Simulation summary

formula & space group & theory & calculated min. direct gap [eV] \\
\hline
orthorhombic PdNa2As2 & Cmcm & hybrid DFT (HSE06) & 1.05 \\